Task: estimate the DFT-r2SCAN result for the (010) surface of Ba2GeO2Te2 in P21/m (12.8 Å film).
Answer: surface energy 0.23 J/m²

Q: What does HISS give for Nb₄V₂Mo₃(101̄0) in P3̄m1 (7.8 Å thick layer)?
A: The theoretical band gap is 0.00 eV.

Task: estimate the SevenNet-0 (machine-learned potential) result for KLiZnTe2 in C2/m.
Answer: lowest optical phonon at the zone centre (negative if imaginary) 30.94 cm⁻¹

Task: estimate the DFT-r2SCAN result for the (110) surface of IrBiP in P21/c (8.6 Å film).
Answer: mean distance to the nearest neighbour 2.407 Å, distance between the film's outermost nuclei 8.549 Å and shortest distance between two atoms 2.204 Å

Task: estimate the DFT-PBEsol result for a (100) surface slab of KAgF₅ (ca. 13 Å thick, in the ordered crystal's own setting).
Answer: lattice constant a 4.167 Å, lattice constant b 6.136 Å, mean distance to the nearest neighbour 2.054 Å and height between the outermost atoms 11.27 Å

Task: estimate the DFT-PBEsol result for MgCdZn₂Si₂O₈ in Pm.
Answer: hole mass (harmonic mean over directions) 1.812 m_e, shear modulus (Hill average) 74.76 GPa, Young's modulus (Hill average) 198.0 GPa, highest zone-centre vibration of the computed cell 793.4 cm⁻¹, energy of mixing from CdZnSiO4 and MgZnSiO4 in the P2/m structure 7.244 meV/atom and Poisson's ratio (Hill average) 0.324

Q: What does DFT-r2SCAN give for V_Ag⁰ in FeAgCuO₄ in Imma (28-atom supercell)?
A: The density of states within about 0.4 eV of the Fermi level is 0.279 states/eV per atom, the spin polarisation near the Fermi level is -49.71 %, the net spin moment of the cell is 9 μB and the largest spin moment on one atom is 2.263 μB.

Task: estimate the DFT (LDA) result for the (10-10) surface of Rb2NaRhCl6 in P-3m1 (12.0 Å film).
Answer: ionization potential 5.37 eV